| Compound | Case | Method | Remark | ¹⁷O NMR quadrupolar coupling parameter C_Q [MHz] |
|---|---|---|---|---|
| amorphous In-Ga-Zn-O (In:Ga:Zn = 3:2:1) | O atom (bonded to 3 Ga at 1.83 to 1.89 Å), pristine structure from quench run 5 | LAK on r²SCAN geometries | such values missed their lab check; a learned potential made the glass | 4.82 |
| amorphous In-Zn oxide (In:Zn = 5:1) | O atom (bonded to 3 In; 3.18 Å from the defect) at interstitial H (charge +1; as a hydroxyl; nearest metals In at 2.5 Å, In at 2.6 Å, In at 2.7 Å, In at 2.8 Å and In at 3.2 Å) | HSE06 on r²SCAN geometries | such values missed their lab check; a learned potential made the glass | 5.26 |
| amorphous gallium-zinc oxide (1:1 Ga:Zn) | O atom (bonded to 2 Ga and 1 Zn at 1.81 to 1.94 Å), pristine structure from quench run 3 | r²SCAN with semicore states | such values missed their lab check; a learned potential made the glass | -4.51 |
| amorphous indium-gallium oxide (1:5 In:Ga) | O atom (bonded to 3 Ga at 1.87 to 1.93 Å), pristine structure from quench run 8 | r²SCAN with semicore states | such values missed their lab check; a learned potential made the glass | 7.30 |
| amorphous In-Ga-Zn-O (In:Ga:Zn = 2:3:1) | O atom (bonded to 1 In, 1 Ga and 1 Zn; 3.14 Å from the defect) at interstitial H (charge -1; as H on metal; nearest metals Ga at 1.5 Å, Ga at 2.4 Å, Ga at 2.8 Å, Ga at 3.1 Å and Ga at 3.3 Å) | LAK on r²SCAN geometries | such values missed their lab check; a learned potential made the glass; usually not the lowest form at this charge; includes a lasting rearrangement of the glass; the sign means little, as η is near 1 | -3.20 |
| amorphous In-Ga-Zn oxide (In:Ga:Zn = 1:4:1) | O atom (bonded to 3 Ga at 1.87 to 1.98 Å), defect-free, quenched sample 4 | r²SCAN with semicore states | such values missed their lab check; a learned potential made the glass | 5.88 |
| amorphous In-Ga-Zn-O (In:Ga:Zn = 2:1:3) | O atom (bonded to 2 In, 1 Ga and 1 Zn at 1.85 to 2.50 Å), pristine structure from quench run 4 | LAK on r²SCAN geometries | such values missed their lab check; a learned potential made the glass; the sign means little, as η is near 1 | -3.66 |
| amorphous gallium-zinc oxide (5:1 Ga:Zn) | O atom (bonded to 2 Ga and 1 Zn; 2.37 Å from the defect) at interstitial H (charge -1; as H on metal; nearest metals Zn at 1.7 Å, Ga at 1.7 Å, Zn at 2.5 Å, Ga at 2.9 Å and Ga at 3.1 Å) | HSE06 on r²SCAN geometries | such values missed their lab check; a learned potential made the glass; usually not the lowest form at this charge | 5.97 |
| a-InGaZnO4 (cooling rate 3 K/ps) | O atom (bonded to 3 In and 1 Zn; 3.22 Å from the defect) at interstitial H (charge +1; as a hydroxyl; nearest metals Ga at 2.5 Å, In at 2.7 Å, Ga at 2.9 Å, In at 3.1 Å and Zn at 3.1 Å) | HSE06 on r²SCAN geometries | such values missed their lab check; a learned potential made the glass | -1.64 |